Calculations on Y3Cu4Si2 (C2/m, No. 12) with r2SCAN yield a N_4d(E_F) of Y in states/(eV·Y atom) of 0.62, a N_3d(E_F) of Cu in states/(eV·Cu atom) of 0.066 and a N_3p(E_F) of Si in states/(eV·Si atom) of 0.20.

With r2SCAN, we obtain for SbP2O6F (C2/c, No. 15) a density-of-states mass of conduction electrons of 6.5 m0, a conduction band effective density of states N_c at 300 K of 4.2e+20 cm^-3, an energy separation to the next conduction band of 0.00 eV, a hole eff. mass of 2.0 m0, a hole DOS mass m_dh of 4.0 m0 and a valence-band effective DOS at 300 K of 2e+20 cm^-3.

Calculations on Sc2Mn5AlB2 (P4/mbm) with r2SCAN yield a mean atomic volume of 13.0 Å3/atom.

With r2SCAN, we obtain for Zr5Hg3 (P4/mmm, No. 123) a ρ × λ (worst axis) of 38.1 ×10⁻¹⁶ Ω m² and a transport spin polarization of 4 %.